DFT results

Compound & Case & Functional & Remark & Result \\
\hline
theta-Al₂O₃ & V_O defect, charge +1, spin 1/2, on the O site with 3 Al at a mean 1.83 Å, about Cs symmetry, nucleus: Al with 5 O at 1.84 to 1.97 Å, 3.43 Å from the atom with the most spin, mean of 2 alike & PBEsol on HSE06 geometries & this charge is never the stable one & quadrupole coupling eQVzz/h of ²⁷Al 8.06 MHz; net spin on the atom (in its Voronoi cell) 0.120 electrons \\
AlN & P_N defect, charge +3, spin 1/2, about C1 symmetry, nucleus: Al with 3 N at 1.82 to 1.87 Å and 1 P at 2.22 Å, 2.22 Å from the atom with the most spin & DD-PBE0 on HSE06 geometries & a lower, rearranged state exists & quadrupole coupling eQVzz/h of ²⁷Al 11.0 MHz; net spin on the atom (in its Voronoi cell) 0.001 electrons \\
alpha-quartz SiO₂ & (Al_Si–Al_Si) defect complex, charge -1, spin 1/2, about C1 symmetry, nucleus: Al with 4 O at 1.70 to 1.81 Å, part of the defect, 1.81 Å from the atom with the most spin & HSE06 & - & quadrupole coupling eQVzz/h of ²⁷Al 9.74 MHz; field-gradient asymmetry η 0.09; net spin on the atom (in its Voronoi cell) -0.005 electrons; net s spin on the atom (in its PAW sphere) -0.003 electrons; net p spin on the atom (in its PAW sphere) -0.006 electrons \\
4H-SiC & (Al_Si–V_C) defect complex, 4H polytype, charge 0, spin 1/2, on the hexagonal site of C and the quasi-cubic site of Si, about Cs symmetry, nucleus: Al with 3 C at 1.96 to 1.97 Å, part of the defect, 3.11 Å from the atom with the most spin & r2SCAN on HSE06 geometries & - & quadrupole coupling eQVzz/h of ²⁷Al 20.9 MHz; net spin on the atom (in its Voronoi cell) 0.018 electrons \\